Computed values

At the PET-MAD (a learned potential) level, O hopping along Si⁰-Si³⁺-NH(for O) at a Si(111)/SiO2 interface, model A (entry 55: Si-Si 2.34 Å, Si-O-Si 143°) at +1.0% strain shows a ΔEf referenced to the same atom in the Si crystal of -1.16 eV and an energy difference for the hop (final minus initial) of 4.29 eV. At the BEEF-vdW (VASP, free layers: 2, k points: 12, layers: 6) level, oxygen on Rh(111) shows a ΔE_ads(O, θ = 1/4 ML) of -1.82 eV, an E_ads(O) from 1/4 to 1/2 ML of -1.35 eV, a Φ(1/4 ML) − Φ(clean) of 0.58 eV and a ν(O–surface) at 1/4 ML coverage of 462 cm-1. At the PET-MAD (a learned potential) level, sodium migrating through the Si⁰-Si³⁺-O linkage of a rough SiO₂/Si(001) interface (entry 12, with Si-Si distance 2.27 Å and Si-O-Si bond angle 135°) shows an energy difference for the hop (final minus initial) of -1.45 eV and a migration barrier of 1.97 eV. According to the mean of r²SCAN and BEEF-vdW, O₂ on Ru(0001) precovered with 1/2 ML O has an O₂ dissociation energy barrier ΔE‡ of 0.00 eV, an energy change on dissociative chemisorption of O₂ of -3.63 eV and a work function prior to adsorption of O₂ of 6.03 eV.